| compound | functional | remark | formation energy of the Mo vacancy [eV] | formation energy of the Mo self-interstitial [eV] |
|---|---|---|---|---|
| Mo self-diffusion along the Σ13 (510)[001] symmetric tilt grain boundary in bcc Mo | RPBE | the same calculation in r2SCAN missed its lab check | 1.16 | 1.34 |